ordered Ge0.25Si0.75 [Imm2, orthorhombic]; r2SCAN (remark: doubtful: it includes the strain energy of another functional's geometry); enthalpy of formation 0.0 eV per atom
BaCaH6Li2 [Fm-3m, cubic]; r2SCAN; hole effective mass (harmonic mean over directions) 0.369 m_0